elemental silicon-I, complex of sulfur at a substitutional site and nitrogen at a substitutional site, charge 0, spin 1/2, about C3v symmetry, nucleus: Si with 4 Si at 2.35 to 2.38 Å, 3.8 Å from the atom with the most spin, mean of 6 alike by hybrid DFT (HSE06) (remark: the cell is far too small for this state; sensitive to the k-mesh; the isotropic part lacks core polarization) => principal ²⁹Si hyperfine value (smallest in size) -13.7 MHz, principal ²⁹Si hyperfine value (middle in size) -14.6 MHz, principal ²⁹Si hyperfine value (largest in size) -16.1 MHz